Calculations on Al-site B complexed with Al-site Si in 2H-AlN (charge -1, C1 symmetry, local vibrational mode: the 3rd highest of 4, mostly of atoms other than the defect's Si and B, in a phonon gap) with DFT (r2SCAN) (remark: its lab check passed, but had no case like this) yield an isotope shift of the harmonic wavenumber (¹⁰B in place of ¹¹B at the defect's B) of 0.8 cm-1.

With hybrid DFT (HSE06), we obtain for O-site Se in t-HfO2 (remark: this charge state isn't settled) a distance from the Se atom to its nearest neighbour, O (charge +6) of 1.71 Å, a displacement of the Se atom from the lattice site (charge +6) of 1.59 Å, a distance from the Se atom to its nearest neighbour, O (charge +2) of 1.84 Å, a displacement of the Se atom from the lattice site (charge +2) of 0.46 Å, a distance from the Se atom to its nearest neighbour, Hf (charge 0) of 2.47 Å and a displacement of the Se atom from the lattice site (charge 0) of 0.38 Å.

With PBEsol at r²SCAN's lattice, we obtain for Cd on In's site next to interstitial H in zinc-blende InP [F-43m] (charge 0, C3v symmetry, local vibrational mode: the highest of 3 found about its light atoms, mainly a stretch of P-H) a harmonic wavenumber (64-site cell, one k-point) of 2291 cm-1.

With ωB97X-D3(BJ), we obtain for the protolytic elimination of HBr from BBr2F + HF to form BBrF2 in the gas phase an activation entropy at 298 K and 1 bar (from separated reactants, singlet path) of -137.9 J/(mol K) and a zero-point contribution to the activation enthalpy (from separated reactants, singlet path) of -3.5 kJ/mol.

Calculations on an ordered monolayer of the phosphonic acid C12H24F3O3P (R-PO(OH)2 → RPO3H* + ½ H2, R = 12,12,12-trifluorododecyl) on clean Rh(111) single-crystal surface with BEEF-vdW on rev-vdW-DF2 geometries (remark: this kind of calculation missed its lab check) yield a packing density with the lowest energy per molecule (out of 3.22, 4.02 and 4.6) of 3.22 molecules/nm².

With DFT (LDA), we obtain for wurtzite-type Zn0.67Mg0.33O containing Ga at 4.17% of cation sites and charge-balancing cation vacancies at 2.08% of cation sites (fully relaxed, single Zn29Mg16Ga2O48 SQS) (remark: not checked against measurements) a longitudinal sound speed along c at open circuit of 6.67 km/s.

With DFT (PBEsol), we obtain for Be-substituted wurtzite ZnO (8.33% cation-site substitution) ((0001) film, +2% biaxial strain, one Zn44Be4O48 SQS, lowest-barrier unconstrained switching path found, 48 f.u.) (remark: not checked against measurements) a switching barrier of 49.0 meV per formula unit.

With transition-state theory on r²SCAN+rVV10, we obtain for the reaction O-Ti(C5H5)(NMe2)2* + O3 → O-Ti(NMe2)2(C5H5O3)* (oxidant's insertion; following O-H* + TiCp(NMe2)3 → O-Ti(C5H5)(NMe2)2* + HNMe2; the grafted Ti is bonded to one O of the surface) on α-cristobalite SiO2(101) with 4.9 single silanols per nm² (1.63 nm² cell) (remark: not checked against measurements; a higher saddle may lie on the way; an electron probably moves on adsorption; one determinant describes ozone poorly; the surface has already gained unpaired spins) a log10 of the rate constant of crossing the barrier in s⁻¹ (from the adsorbed state, 100 °C) of 0.8, a log10 of the rate constant of crossing the barrier in s⁻¹ (from the adsorbed state, 200 °C) of 3.2, a log10 of the rate constant of crossing the barrier in s⁻¹ (from the adsorbed state, 300 °C) of 4.7 and a log10 of the rate constant of crossing the barrier in s⁻¹ (from the adsorbed state, 400 °C) of 5.8.

With PBEsol on HSE06 geometries, we obtain for B-site C complexed with B-site Mg in hexagonal BN (at the measured lattice, charge +1, spin 1/2, about C1 symmetry, nucleus: N with 3 B at 1.45 to 1.46 Å, 2.41 Å from the atom with the most spin) an isotropic ¹⁴N hyperfine coupling a of 5.74 MHz, an axial ¹⁴N hyperfine coupling b (A∥ = a + 2b) of 2.25 MHz and a net spin on the atom (in its Voronoi cell) of 0.037 electrons.

With optB86b-vdW on r²SCAN geometries, we obtain for Mg impurity in cubic CNb [Fm-3m, #225] (chemical potentials bounded by the elemental phases or spontaneous vacancy formation, competing compounds not considered) (remark: not checked against measurements; this route is in doubt) an equilibrium activation energy of diffusion as an interstitial, from its most stable site (Nb-rich) of 9.41 eV and an equilibrium activation energy of diffusion as an interstitial, from its most stable site (C-rich) of 9.54 eV.

With HSE06 on r²SCAN geometries, we obtain for an In atom (bonded to 5 O; to 6 O without the defect; 2.43 Å from the defect) at an O vacancy holding one H (charge +1; as H on metal; the missing O was bonded to 1 In, 1 Ga and 2 Zn; nearest metals Zn at 1.9 Å, Zn at 2.0 Å, Ga at 2.1 Å, In at 2.4 Å and In at 3.3 Å) in amorphous In-Ga-Zn-O (In:Ga:Zn = 2:3:1) (remark: such values missed their lab check, which had only other elements; a learned potential made the glass) a quadrupole coupling C_Q of ¹¹⁵In of -439 MHz.

With CCSD(T)//ωB97X-D3(BJ), we obtain for the gas-phase dissociative ionization e⁻ + AlCl2(NEt2) → AlCl2⁺ + NEt2 + 2 e⁻ (remark: not checked against measurements) a thermochemical threshold energy at 0 K of 11.87 eV.

Calculations on a Rh interstitial defect in β-N4Si3 [P63/m, #176] (charge -2, spin 1/2, about C3h symmetry, nucleus: N with 3 Si at 1.73 to 1.74 Å, 5.43 Å from the atom with the most spin, mean of 6 alike) with hybrid DFT (HSE06) (remark: this charge is never the stable one) yield a principal ¹⁴N hyperfine value (smallest in size) of 1.49 MHz, a principal ¹⁴N hyperfine value (middle in size) of 1.51 MHz, a principal ¹⁴N hyperfine value (largest in size) of 1.73 MHz and a core-polarization part of the isotropic ¹⁴N hyperfine coupling of -0.01 MHz.

With ωB97X-D3(BJ), we obtain for the metathesis reaction WH(O)2Cl + AlH3 → WH2(O)2 + AlH2Cl in the gas phase a W-Cl distance (reacting bond in the first reactant) of 2.26 Å, a W-Cl Mayer bond order (reacting bond in the first reactant) of 1.08, a Hirshfeld charge on the W in the first reactant of 0.77 e, a Al-H distance (reacting bond in the second reactant) of 1.59 Å, a Al-H Mayer bond order (reacting bond in the second reactant) of 0.95 and a Hirshfeld charge on the Al in the second reactant of 0.49 e.

Calculations on I migration by the interstitial mechanism in TiSi2 [Cmcm] (at rest I takes a site of Si and pushes that atom out, in the fastest direction, along [001], under 1 bar each of HI and H2, as if the solution stayed dilute and no compound formed) with r²SCAN + harmonic transition-state theory (remark: not checked against measurements; the lowest interstitial has a host atom off its site, which may take a high barrier to reach; the small cell strains the interstitial, raising its energy; the small cell strains the saddle, raising its energy; a lower path may have been missed; reaching this path from the most stable site may cost more) yield a log10 of the permeability in atoms/(m s) (100 °C) of -134.7, a log10 of the permeability in atoms/(m s) (400 °C) of -67.4 and a log10 of the permeability in atoms/(m s) (800 °C) of -36.1.

Calculations on Zn-site Nb in zinc blende SeZn with r²SCAN with HSE06 band edges (remark: less sure for a partly filled d or f shell; a charge may not be stable; an unsure finite-size correction; the host's gap may be too narrow) yield a transition level above valence band (+3/+2) of 0.14 eV and a transition level below conduction band (+3/+2) of 2.28 eV.